C$_{13}$H$_{15}$Cl$_4$NO$_4$ [P2$_1$] / r2SCAN+rVV10 / average Bader volume of C: 8.5 Å^3 / average Bader volume of H: 5.7 Å^3 / average Bader volume of O: 16.3 Å^3 / average Bader volume of N: 13.2 Å^3 / average Bader volume of Cl: 29.1 Å^3
Ga$_3$Au$_2$Ba [C2/m] / DFT-r2SCAN / average Bader volume of Ba: 27.3 Å^3 / average Bader volume of Au: 27.1 Å^3 / average Bader volume of Ga: 18.3 Å^3